Calculated properties

When InCdAuCa (Cmc21) is calculated with r2SCAN, the interband ε2 at 0.5 eV is 42, the interband ε2 at 0.75 eV is 36, the interband ε2 at 1 eV is 30, the interband ε2 at 1.25 eV is 29, the interband ε2 at 1.5 eV is 21 and the interband ε2 at 2 eV is 19.
We ran r2SCAN on ZrPt2Cu2 (C2/m) and found that its interband ε2 at 0.5 eV is 28, its interband ε2 at 0.75 eV is 21, its interband ε2 at 1 eV is 23, its interband ε2 at 1.25 eV is 27, its interband ε2 at 1.5 eV is 23 and its interband ε2 at 2 eV is 21.
When Hf2ScB6 (P6/mmm) is calculated with r2SCAN, the interband ε2 at 0.5 eV is 5.7, the interband ε2 at 0.75 eV is 7.3, the interband ε2 at 1 eV is 5.5, the interband ε2 at 1.25 eV is 7.1, the interband ε2 at 1.5 eV is 10 and the interband ε2 at 2 eV is 14.
We ran r2SCAN on Zn5Ni4La2 (Fmmm) and found that its interband ε2 at 0.5 eV is 97, its interband ε2 at 0.75 eV is 47, its interband ε2 at 1 eV is 39, its interband ε2 at 1.25 eV is 26, its interband ε2 at 1.5 eV is 22 and its interband ε2 at 2 eV is 15.
We ran r2SCAN on Ir2RhLa (R-3m) and found that its interband ε2 at 0.5 eV is 86, its interband ε2 at 0.75 eV is 48, its interband ε2 at 1 eV is 45, its interband ε2 at 1.25 eV is 48, its interband ε2 at 1.5 eV is 50 and its interband ε2 at 2 eV is 35.
We ran r2SCAN on Sr4Mg3Rh2 (C2/m) and found that its interband ε2 at 0.5 eV is 65, its interband ε2 at 0.75 eV is 37, its interband ε2 at 1 eV is 23, its interband ε2 at 1.25 eV is 21, its interband ε2 at 1.5 eV is 14 and its interband ε2 at 2 eV is 8.7.
When Zn4Cu3 (P63/m) is calculated with r2SCAN, the interband ε2 at 3 eV is 16 and the interband ε2 at 5 eV is 4.8.
When Ga2CuPt4Mg (R-3m) is calculated with r2SCAN, the interband ε2 at 0.5 eV is 44, the interband ε2 at 0.75 eV is 14, the interband ε2 at 1 eV is 12, the interband ε2 at 1.25 eV is 13, the interband ε2 at 1.5 eV is 12 and the interband ε2 at 2 eV is 9.0.
We ran r2SCAN on Zr5SnP2 (I4/mcm) and found that its interband ε2 at 3 eV is 11 and its interband ε2 at 5 eV is 11.
When SnSr3N (Pm-3m) is calculated with r²SCAN+rVV10, the interband ε2 at 3 eV is 5.1 and the interband ε2 at 5 eV is 4.3.
We ran r2SCAN on NbTiSi2Sb2 (P4mm) and found that its interband ε2 at 3 eV is 24 and its interband ε2 at 5 eV is 17.
We ran r2SCAN on IrRuLa4 (Cmmm) and found that its interband ε2 at 3 eV is 13 and its interband ε2 at 5 eV is 6.7.